Task: estimate the r2SCAN+rVV10 result for the etch step (*O)SiF3 + HF(g) + NH3(g) → *OH + NH3(g) + SiF4(g) (HF breaking the last Si-O back bond, with NH3 as the proton's relay; once the site has reacted with 2 HF) on amorphous SiO2 with 1.4 free OH per nm² (at the Si that starts bonded to F at 1.56, F at 1.57, F at 1.58 and O at 1.59 Å, whose 1.59 Å bond breaks, 1.45 nm² cell) (remark: this method missed its lab check on barriers; a barrierless path may exist; a higher saddle may lie on the way; one patch of a glass that a learned potential made; one site of one small amorphous model; the saddle covers only a later part of the step; the surface is metastable, as it has a lower form).
Answer: activation energy Ea referenced to the path's starting point 0.49 eV, energy of the transition state with respect to the infinitely separated reactants -1.18 eV and overall activation barrier including desorption (largest uphill energy difference from any state to a later one) 1.71 eV

Task: estimate the rev-vdW-DF2 result for the decomposition of surface-bound CH2N to surface-bound HCN and hydrogen adatom on Pt(111).
Answer: length of the breaking C-H bond in the transition state 1.37 Å, imaginary frequency of the transition state (magnitude, rigid slab) 589 cm-1, net Bader charge of the adsorbate at the transition state -0.27 e and E_ZPE(TS) − E_ZPE(IS) -0.17 eV

Q: What does HSE06 hybrid DFT give for oxygen vacancy with 2 incorporated hydrogen atoms near the interface of amorphous HfO2 on amorphous SiO2 (2.0 Å into the amorphous HfO2 from interface 1) (remark: one site in one model; the defect moves or rebonds away from this site; a lower structure may be missing; not checked against measurements)?
A: The defect passivation energy, H2 molecule reference, mid-gap Fermi level of amorphous HfO2 (negative = energy released) is -0.09 eV.

Task: estimate the HSE06 on r2SCAN geometries result for As-site O in the core of the 90° As-core Shockley partial in cubic boron arsenide [F-43m] (Burgers vector 1/6⟨112⟩, line along ⟨110⟩, glide plane (111), core structure: glide set, with the double-period reconstruction, one defect per 13.5 Å of line) (remark: not checked against measurements; an electronic state is unsure).
Answer: equilibrium charge state q at the dislocation core for EF = E_VBM + 46% of Eg -1 e, most stable charge state in the bulk with the Fermi level 46% of the way up the gap 0.00 e, (+1/0) transition level above the bulk valence band maximum for the defect in bulk material 0.44 eV and (0/-1) transition level above the bulk valence band maximum for the defect in bulk material 0.98 eV

Task: estimate the one-shot HSE06 on r2SCAN+rVV10 orbitals and geometries result for the 6-cation-layer brookite TiO2(010) slab in vacuum (indexed on a 9.2 × 5.4 × 5.1 Å cell, with 2 H2O taken up on each face per 47 Å² cell) (remark: not checked against measurements; sensitive to the arrangement of H).
Answer: ionisation potential shift relative to the clean slab (measured from the bulk valence band maximum, averaged over the two faces) -0.32 eV

Q: What does r2SCAN on HSE06 geometries give for the complex formed by manganese at the gallium position and a gallium vacancy defect in gallium(III) nitride (charge -2, spin 3/2, about Cs symmetry, nucleus: Mn with 4 N at 1.72 to 1.99 Å, part of the defect and with the most spin) (remark: not checked against measurements; may be spin-contaminated)?
A: The ⁵⁵Mn quadrupole coupling constant CQ is 61.9 MHz.

Q: What does r2SCAN meta-GGA give for GaSb (F-43m) at a substitutional Mg doping level of 2.7×10²⁰ cm⁻³ (Ga-site dopant fraction x = 1.56%) (periodic array of neutral dopants, at the undoped r2SCAN+rVV10 lattice) (remark: the same calculation in HSE06 missed its lab check)?
A: The relative SOC shift of the hole optical mass in the pristine crystal under equivalent rigid-band hole doping is 24 %.

Q: What does rev-vdW-DF2 give for H in place of one Co atom in the top plane of the Co/Si-terminated CoSi2(110) surface (H sits at the side of the vacancy, whose formation is included)?
A: The height of the hydrogen atom over the uppermost atoms of the pristine surface is 1.29 Å, the off-center displacement of H is 2.34 Å, the d_min(H–Si) is 1.51 Å, the Bader effective charge of H is -0.58 e and the largest shift in a host atom's position is 0.24 Å.

Task: estimate the optB88-vdW//rev-vdW-DF2 result for the reaction SiH3CH3* → CH3* + SiH3* on Si-terminated C54-TiSi2(111) precovered with 1.7 C6H6 per nm² (1.82 nm² cell) (remark: the same calculation in rev-vdW-DF2 missed its lab check on clean surfaces' barriers; an adsorbed state may be short-lived).
Answer: Ea from the adsorbed reactant 0.83 eV

Q: What does transition-state theory on r2SCAN+rVV10 give for a single Al adatom at an A step (with a square microfacet) of Mg(0001) (remark: this method missed its lab check on barriers; the adatom is metastable, as it's lower once it enters or rearranges the surface; the prefactor is assumed, and may be tenfold off; only a scale, as the barrier is under 3 kT)?
A: The exchange rate per path for step descent at 250 °C is 2.3e+11 s⁻¹ and the exchange rate per path for step descent at 400 °C is 3.9e+11 s⁻¹.

Q: What does r2SCAN meta-GGA give for N-site-doped InN (P63mc, [Te]/([Te]+[N]) = 6.25%, N_Te = 2.0×10²¹ cm⁻³) (periodic array of neutral dopants, at the undoped r2SCAN lattice, no spin-orbit coupling) (remark: not checked against measurements)?
A: The penetration of the Fermi level into the conduction band of the impurity-free host with as many electrons in a uniform positive background is 2.067 eV.

Task: estimate the rev-vdW-DF2 result for the reaction cyclo[CCCH2CH2CCCH2CH2]* + O* → cyclo[CCCH2CH2CCCH2CH]* + OH* on Ir(100) (remark: not checked against measurements).
Answer: energy change of the surface reaction, each species adsorbed on its own -0.20 eV